First-principles data

1. bare Rh(111), band of the C-C stretch of CH bonded to two C and Rh (mixed with the skeletal bend at Rh bonded to two C and 9 Rh; the 2nd highest in wavenumber of 3 such; one mode per cell) at the reacting site after the step RuCp2 → Ru(C5H5)* + C5H5*, 1.0 nm² cell: r²SCAN+rVV10 (remark: the product may have lower forms) mean length of the bonds involved in the stretch 1.468 Å, Cartesian harmonic force constant k coupling the two atoms along their bond 21.6 eV/Å², band composition (share of the assigned motion) 59 %
2. wurtzite ZnO (P63mc), Cr on Zn's site, charge +1, 3 unpaired electrons, no free-carrier scattering, 1e20 defects/cm³, 300 K, relaxation-time approximation: HSE06 (partly with r²SCAN force constants) + T-matrix and Boltzmann transport (remark: the same calculation in r2SCAN missed its lab check on dopants that give free carriers; the defect's scattering is probably a little low; leaves out scattering by the defect's spin or reorientation) phonon frequency f_50 at 50% of the accumulated κph 2.1 THz, cutoff phonon mean free path for 50% accumulation of κ_lat 92 nm
3. the gas-phase ligand exchange Pt(acac)2 + SiH2I2 → Pt(acac)I + SiH2IOC(CH3)(CHC(CH3)(O)), acac: acetylacetonate: ωB97X-D3(BJ) change in entropy from reactants to products at 298 K and 1 bar 52.5 J/(mol K), zero-point energy difference (products minus reactants) -4.5 kJ mol⁻¹
4. Pt2Si (I4/mmm), freestanding 1.22 nm (112) film, 6 atomic layers, 300 K, current along [1-10]: DFT-r2SCAN (remark: not checked against measurements) ballistic-limit G/W (chemical potential shift Δμ = -0.2 eV) 7.02 G₀/nm, ballistic-limit G/W (chemical potential shift Δμ = -0.1 eV) 7.07 G₀/nm, ballistic-limit G/W (chemical potential shift Δμ = +0.1 eV) 6.06 G₀/nm, ballistic-limit G/W (chemical potential shift Δμ = +0.2 eV) 6.56 G₀/nm
5. amorphous In-Zn-O with In:Zn = 5:1, In atom (bonded to 6 O; to 5 O without the defect; 3.02 Å from the defect) at interstitial H (charge -1; as a hydroxyl; nearest metals In at 2.6 Å, In at 3.0 Å, In at 3.0 Å, In at 3.3 Å and In at 3.3 Å): LAK on r²SCAN geometries (remark: such values missed their lab check, which had only other elements; a learned potential made the glass; the structure isn't a minimum in HSE06; it may ionize in a larger cell; metals trap two of the electrons, and in HSE06 such forms are almost never as stable as charge +1; includes a lasting rearrangement of the glass) ¹¹⁵In nuclear quadrupole coupling constant (C_Q) -244 MHz
6. an In dangling bond (backed by two As and one O) near the interface of Al2O3 on In-terminated InAs(001), 0.7 Å into the InAs from interface 2, the lower cation-terminated (001) face of InAs against Al2O3, total charge +1, reaction: In-H → bare In + H in a nearby bond: HSE06 + transition-state theory with a kT/h prefactor (remark: one path at one site in one model; the atom ends bonded to another, not bare; may include a change elsewhere in the stack; not checked against measurements) log10 of the ZPE-corrected reverse rate constant in s⁻¹ at 125 °C -0.7, log10 of the ZPE-corrected reverse rate constant in s⁻¹ at 400 °C 5.1
7. Nb2N (P-31m), In migration by the vacancy mechanism, on Nb's site, paired with a vacancy of Nb, rich limits set by the pure elements or spontaneous vacancies, ignoring other compounds: PBEsol on r²SCAN geometries (remark: the same calculation in r2SCAN missed its lab check; diffusion in real samples may be far faster) Ea for diffusion, equilibrium cv, Nb-rich 6.20 eV, Ea for diffusion, equilibrium cv, N-rich 4.59 eV
8. calcium-doped HfO2 in the polar Pca2_1 phase, Ca on 6.25% of cation sites with compensating V_O on 3.12% of O sites, (111) film at 0% biaxial strain, one quasi-random Hf30Ca2O62 cell, uniform polarization reversal with the polar and spacer layers swapping roles: DFT-PBEsol (remark: the same calculation in r2SCAN+rVV10 missed its lab check; real films switch at far lower fields) intrinsic coercive field for forward switching, from the steepest slope of the energy path 11.2 MV/cm, intrinsic coercive field for backward switching, from the steepest slope of the energy path 5.0 MV/cm
9. CH3N(CH2)CH3 adsorbate on the Al/Ru-terminated RuAl(110) facet: r²SCAN+rVV10//rev-vdW-DF2 (remark: the same calculation in rev-vdW-DF2 missed its lab check; the slab's lower magnetic state isn't used) energy of formation from CH4(g), NH3(g) and H2(g) 2.11 eV
10. hexagonal La2O3, O vacancy adjacent to a Zr dopant on a La site (VO–ZrLa), charge -2, spin 3/2, on the O site with 4 La at a mean 2.39 Å, about C3v symmetry, nucleus: La with 6 O at 2.39 to 2.99 Å, with the most spin, mean of 3 alike: DD-PBE0 on HSE06 geometries net spin within the atom's Voronoi cell 0.450 electrons
11. amorphous multicomponent oxide with In, Ga and Zn cations in a mole ratio of 2:1:2, O atom (bonded to 1 In, 1 Ga and 1 Zn; to 2 In and 1 Ga without the defect; 2.50 Å from the defect) at interstitial H (charge -1; as a hydroxyl; nearest metals Zn at 2.3 Å, Zn at 2.4 Å, In at 2.4 Å, Zn at 2.5 Å and Ga at 3.3 Å): DFT-r2SCAN (remark: such values missed their lab check; a learned potential made the glass; it may ionize in a larger cell; metals trap two of the electrons, and in HSE06 such forms are almost never as stable as charge +1) electric quadrupole coupling constant C_Q of the O-17 nucleus 4.53 MHz, η (EFG) 0.45
12. amorphous In-Ga-O with In:Ga = 1:1, In atom (neighbours O at 2.07, 2.08, 2.09 and 2.31 Å; H at 1.83 Å; nearest metal In at 3.28 Å; 1.83 Å from the defect) at an O vacancy holding one H (charge -1; as H on metal; the missing O was bonded to 3 In and 1 Ga; nearest metals Ga at 1.7 Å, In at 2.0 Å, In at 2.4 Å, In at 2.7 Å and In at 2.9 Å): DFT-r2SCAN (remark: such values missed their lab check, which had only other elements; a learned potential made the glass; the structure isn't a minimum in HSE06; it may ionize in a larger cell; metals trap two of the electrons, and in HSE06 such forms are almost never as stable as charge +1) ¹¹⁵In nuclear quadrupole coupling constant (C_Q) -192 MHz, η (EFG) 0.87
13. amorphous multicomponent oxide with In, Ga and Zn cations in a mole ratio of 3:2:1, O atom (bonded to 2 In, 1 Ga and 1 Zn at 1.90 to 2.27 Å), defect-free, quenched sample 3: r²SCAN with semicore states (remark: such values missed their lab check; a learned potential made the glass; the sign means little, as η is near 1) electric quadrupole coupling constant C_Q of the O-17 nucleus 3.65 MHz
14. gaseous Zn(OH)(Me-amd), name: (N,N'-dimethylacetamidinato)(hydroxo)zinc: binary-encounter-Bethe (BEB) theory on G0W0 levels//ωB97X-D3(BJ) (remark: this method missed its lab check) peak value of the total electron ionisation cross-section Q_ion 19.7 Å²
15. Ge(100)-(2×1), with one OH and one H on each dimer, and every OH on the same side of the row, band of the rock of CH3 bonded to N (mixed with the antisymmetric N-C stretch of CH3 bonded to N; the 3rd highest in wavenumber of 3 such; 6 modes per cell) at the reacting site after the step O-H* + Hf(NMe2)4 → O-Hf(NMe2)3* + HNMe2, 1.3 nm² cell: DFT-PBEsol (remark: not checked against measurements; another conformer than in r2SCAN+rVV10; the product may have lower forms; rough, from few k-points) IR intensity per cell summed over both in-plane directions 15 km/mol
16. freestanding Ga2O3 membrane with (010) faces and 10 cation layers, taken from the β polymorph (C2/m), indexed on a 12.2 × 3.0 × 5.8 Å cell, in-plane lattice relaxed, with areas as cut, bare: r²SCAN+rVV10 (remark: not checked against measurements) mean effective coordination number CN_eff for cation plane 1 from the top surface and its counterpart from the bottom surface 4.3, mean effective coordination number CN_eff for cation plane 2 from the top surface and its counterpart from the bottom surface 4.5, mean effective coordination number CN_eff for cation plane 3 from the top surface and its counterpart from the bottom surface 4.8, mean effective coordination number CN_eff for cation plane 4 from the top surface and its counterpart from the bottom surface 4.9, mean effective coordination number CN_eff for cation plane 5 from the top surface and its counterpart from the bottom surface 4.9
17. Nb (Im-3m), Cr on Nb's site next to a vacancy of Nb, in the lowest form on its migration path: DFT-PBEsol (remark: this method missed its lab check) relaxation volume -14.3 Å3
18. amorphous In-Zn-O with In:Zn = 2:1, In atom (bonded to 5 O; 3.75 Å from the defect) at an O vacancy holding one H (charge +1; as H on metal; the missing O was bonded to 3 In and 1 Zn; nearest metals In at 1.9 Å, In at 2.3 Å, In at 2.3 Å, Zn at 2.7 Å and In at 3.3 Å): LAK on r²SCAN geometries (remark: such values missed their lab check, which had only other elements; a learned potential made the glass) ¹¹⁵In nuclear quadrupole coupling constant (C_Q) 170 MHz
19. elementary step (CH3)2NNH2* → CH3N(CH2)NH2* + H* on CH3-covered Ru(0001) with 5.9 preadsorbed CH3 per nm², 1.02 nm² cell: rev-vdW-DF2 (remark: this method missed its lab check on clean surfaces' barriers) activation energy from the adsorbed reactant 0.48 eV, transition-state energy relative to that on the clean surface, both referenced to the gas phase 0.82 eV
20. amorphous In-Zn oxide (In:Zn = 1:2), Zn atom (bonded to 4 O; to 5 O without the defect; 3.76 Å from the defect) at an O vacancy with one H 2.9 Å away (charge -1; as H on metal; the missing O was bonded to 4 Zn; the metals nearest to the vacant site are Zn at 1.5 Å, Zn at 1.6 Å, Zn at 1.8 Å, Zn at 2.3 Å and Zn at 3.2 Å): DFT-r2SCAN (remark: such values missed their lab check; a learned potential made the glass; it may ionize in a larger cell; metals trap two of the electrons, and in HSE06 such forms are almost never as stable as charge +1) ⁶⁷Zn NMR quadrupolar coupling parameter C_Q -13.1 MHz, η (EFG) 0.46
21. wurtzite AlN, Co dopant on an Al site (CoAl), charge +1, spin 5/2, about C3v symmetry, nucleus: Al with 4 N at 1.89 Å, 4.99 Å from the atom with the most spin: PBEsol on HSE06 geometries ²⁷Al nuclear quadrupole coupling constant (NQCC) 0.86 MHz, net spin within the atom's Voronoi cell 0.001 electrons
22. reaction Cu(hfac)2(g) + 11 H2O2(g) → Cu(s) + 10 CO2(g) + 6 H2O(g) + 12 HF(g), hfac: hexafluoroacetylacetonate: ωB97M(2) with measured sublimation enthalpies (remark: the same calculation in ωB97M-V missed its lab check) ΔH_rxn(298 K) -41.83 eV
23. amorphous In-Ga-O with In:Ga = 1:2, O atom (bonded to 1 In and 2 Ga at 1.84 to 2.11 Å) (the higher in coupling of 2 such), defect-free, quenched sample 7: LAK on r²SCAN geometries (remark: such values missed their lab check; a learned potential made the glass) electric quadrupole coupling constant C_Q of the O-17 nucleus 3.74 MHz
24. reaction Al(CH3)3* → Al(CH3)2* + CH3* on the Al/Sc termination of Al3Sc(111) precovered by Cp at 3.0 per nm², 2.03 nm² cell: r²SCAN+rVV10//rev-vdW-DF2 (remark: the same calculation in rev-vdW-DF2 missed its lab check on clean surfaces' barriers; the surface itself rearranges; may include a further rebuilding of the surface) activation energy from the adsorbed reactant 0.63 eV, reverse Ea relative to isolated adsorbed products 1.11 eV, Ea,app (from the gas-phase reactant) 0.03 eV